Calculated properties

Task: estimate the r²SCAN result for orthorhombic BiSnCs (space group Pnma).
Answer: volume 48.2 Å3/atom

Task: estimate the r²SCAN result for CaPd3P (space group Aea2).
Answer: volume 17.8 Å3/atom

Task: estimate the GGA-PBEsol result for rhombohedral La2NaSi2SBr (space group R3m).
Answer: volume 24.0 Å3/atom

Task: estimate the r2SCAN+U result for CoMn2O3 (space group Cmc21).
Answer: volume 12.8 Å3/atom

Task: estimate the r²SCAN result for tetragonal Ti10Co2N5I3 (space group P-4m2).
Answer: volume 17.7 Å3/atom

Q: What does r²SCAN give for hexagonal AlZnY (space group P6_3/mmc)?
A: The volume is 20.6 Å3/atom.

Task: estimate the r²SCAN result for SrYHf2N4 (space group Imma).
Answer: volume 13.5 Å3/atom

Task: estimate the r²SCAN result for trigonal ScYO2S (space group P3m1).
Answer: volume 15.0 Å3/atom

Task: estimate the r²SCAN result for rhombohedral PtCo6TiHf6CaSb7As (space group R3m).
Answer: volume 19.2 Å3/atom

Q: What does r²SCAN give for Fe3Pd2 (space group P4/mmm)?
A: The volume is 13.3 Å3/atom.

Task: estimate the r²SCAN result for orthorhombic CuRb3SiTe4 (space group P2_12_12_1).
Answer: volume 36.6 Å3/atom

Q: What does HSE06+D3 give for B3 AlP?
A: The volume is 19.9 Å3/atom.

Task: estimate the r²SCAN result for tetragonal Ga2AuAgTe4 (space group I-4).
Answer: volume 30.3 Å3/atom

Q: What does r2SCANh give for orthorhombic MoTiZnO6 (space group P2_12_12)?
A: The volume is 10.8 Å3/atom.

Q: What does PBE0 give for RbSc2NbO6 (space group R-3)?
A: The volume is 17.2 Å3/atom.

Q: What does SCAN give for orthorhombic ordered Be2Ge0.5Si0.5 (space group Cmmm)?
A: The volume is 14.7 Å3/atom.

Task: estimate the r²SCAN result for NaLuF4 (space group C2/m).
Answer: volume 12.8 Å3/atom

Task: estimate the r2SCAN+U result for monoclinic V2CaO6 (space group P2/c).
Answer: volume 15.0 Å3/atom

Q: What does r2SCAN+rVV10 give for tetragonal Be3P2 (space group P-42_1m)?
A: The volume is 12.7 Å3/atom.

Task: estimate the r²SCAN result for cubic Ni3Hf3Sb4 (space group I-43d).
Answer: volume 18.5 Å3/atom

Q: What does r²SCAN give for cubic Sn12In5Ba2 (space group Fd-3m)?
A: The volume is 36.6 Å3/atom.

Task: estimate the r²SCAN result for rhombohedral SnCaTe2 (space group R-3m).
Answer: volume 32.9 Å3/atom

Q: What does vdW-DF3-opt2 give for trigonal Nb4C2NCl2 (space group P-3m1)?
A: The volume is 13.8 Å3/atom.

Task: estimate the r²SCAN result for LiPd2Al4 (space group R-3m).
Answer: volume 15.4 Å3/atom